compound	space group	system	method	nearest-neighbour Co–Se distance, charge state 0 [Å]	distance of the Co atom from the lattice site, charge 0 [Å]
cubic MgZn7Se8	F-43m	Co_Mg, an ordered alloy	HSE	2.44	0.01